Simulation summary

compound & symmetry & system & method & remark & result \\
\hline
rock salt Al0.83Sc0.17N with Gd on 16.7% of the cation sites & - & stress-free, one quasi-random Al32Sc8Gd8N48 cell & r2SCAN+rVV10 & the same calculation in HSE06 missed its lab check; 4f levels left out & calculated energy gap (counting any defect levels) 1.4 eV \\
HCN(ads) on Ru(10$\bar{1}$5) & - & - & rev-vdW-DF2 & this method missed its lab check & adsorption energy ΔE$_{ads}$ (exothermic negative) -2.68 eV; formation energy referenced to gas-phase CH$_4$, NH$_3$ and H$_2$ 0.53 eV \\
gaseous Si(CH3)3(OC(CH3)(CHC(CH3)(O))) & - & - & PBE0-D3(BJ) & - & Si-O bond length 1.68 angstrom; Si-C bond length 1.86 angstrom \\
gas-phase dissociation InMe(NH2) → In(NH2) + CH3 & - & - & r2SCAN-D4//ωB97X-D3(BJ) & not checked against measurements & BDE(0 K) 0.76 eV \\
amorphous In-Zn-O with In:Zn = 1:5 & - & In atom (with a share of the trapped electrons; neighbours O at 2.19, 2.20, 2.23 and 2.28 Å; nearest metal Zn at 2.91 Å; 1.93 Å from the defect) at an O vacancy (charge 0; the missing O was bonded to 3 In; nearest metals In at 1.8 Å, In at 1.9 Å, In at 2.3 Å, Zn at 3.1 Å and Zn at 3.2 Å) & HSE06 on r2SCAN geometries & such values missed their lab check, which had only other elements; a learned potential made the glass & nuclear quadrupole interaction constant C_Q(¹¹⁵In) 314 MHz; EFG tensor asymmetry 0.16 \\
clean bixbyite In$_2$O$_3$(111) & - & reaction In(CF3COO)2* + CF3COOH(g) → In(CF3COO)3* + H* (on O) at a top In atom (originally bonded to 5 O), 1.78 nm^2 surface supercell & rev-vdW-DF2//r2SCAN+rVV10 & not checked against measurements; a state may be metastable & reaction energy for uptake of the ligand -1.53 eV \\
Al & - & tungsten on a lattice site & r2SCAN meta-GGA & the same calculation in PBEsol missed its lab check & isotropic elastic dipole (positive for lattice expansion) -1.7 eV \\
the aqueous cleavage of the Ge-O bond of GeF3-OSiH3 (a cluster model of SiGe's oxide) by H2O2 (keeping its O-O bond) & - & 3 further explicit waters, etchant at 1 mol/L, associative path & ωB97M-V/SMD//B3LYP-D4 & this method missed its lab check & TS4 electronic energy relative to infinitely separated reactants (Ge-O bond scission) -54.1 kJ/mol; E$_{elec}$(PC) rel. to isolated reactants -67.2 kJ/mol \\
the gas-phase dissociative electron attachment e⁻ + PtO2 → PtO + O⁻ & - & - & ωB97M-V//ωB97X-D3(BJ) & not checked against measurements; unsure, as CCSD(T) disagrees & reaction threshold energy from thermochemistry at 0 K 2.87 eV \\
B19′ CuZr martensite & - & structure optimized with r2SCAN, axes chosen so that c > b > a & HSE06 + Boltzmann transport with a constant relaxation time & the same calculation in r2SCAN missed its lab check on Hall coefficients for a constant mean free path; the lattice has imaginary phonons at 295 K in one or more functionals; the mean Hall coefficient's sign depends on the scattering that is assumed & 295 K ordinary Hall coeff. (low field, avg. over directions, − for electrons, + for holes) 0.008 ×10⁻¹⁰ m³/C \\
the Σ75 (7-51)[11-2] symmetric tilt grain boundary in CsCl-type IrAl & - & - & r2SCAN meta-GGA & - & radius of the largest interstitial hole, to the nearest nucleus 2.18 angstrom \\
cubic Pd & Fm$\bar{3}$m & F_i at the pure edge dislocation, b = (1/2)⟨110⟩,, b = 1/2⟨110⟩, ξ ∥ ⟨112⟩, (111) glide plane, defect repeated periodically every 9.5 Å along the line & GGA-PBEsol & - & d$_{NN}$(F) at the dislocation core 2.16 angstrom; q_Löwdin(F) at the dislocation core -0.52 e; distance of the lowest-energy site from the dislocation core centre 3.8 angstrom; excess Voronoi volume of its most stable site in the clean dislocation core 4.3 % \\
ferroelectric orthorhombic HfO$_2$ & - & phosphorus interstitial, lowest-energy structure on the migration pathway & GGA-PBEsol & a rival form or path lies close; not checked against measurements & relaxation volume at charge -1, Fermi level at the top of the valence band 20.8 Å³; ΔV$_{rel}$ (q = -1, E$_F$ = E$_C$) 19.0 Å³ \\
TiSi & Pnma & Si vacancy & GGA-PBEsol & the same calculation in r2SCAN missed its lab check on diffusion in compounds & effective E$_f$ of the defect in stoichiometric material at 300 °C 2.38 eV \\
the reaction TaF5* + AlCl3* → AlCl3F* + TaF4* on Al-terminated Al3Ta(110) & - & - & harmonic transition-state theory on optB88-vdW//rev-vdW-DF2 & the same calculation in rev-vdW-DF2 missed its lab check on barriers & base-10 logarithm of the per-site forward rate constant in s⁻¹ at 200 °C and unit coverages 9.5; base-10 logarithm of the per-site forward rate constant in s⁻¹ at 300 °C and unit coverages 10.0; base-10 logarithm of the per-site forward rate constant in s⁻¹ at 400 °C and unit coverages 10.4; log10 of the backward rate constant in site⁻¹ s⁻¹ at 300 °C and unit coverages 7.6 \\
H adatom on clean InP(110) & - & surface coverage 0.68 /nm² & r2SCAN+rVV10 & - & surface preparation energy (distortion to the adsorption geometry) 1.25 eV; interaction energy of adsorbate and substrate frozen in their adsorbed geometries -3.33 eV; nonlocal dispersion contribution to the adsorption energy -0.01 eV; zero-point vibrational energy difference upon adsorption 0.22 eV; highest normal-mode wavenumber of the adsorbate in the harmonic approximation 2351 1/cm \\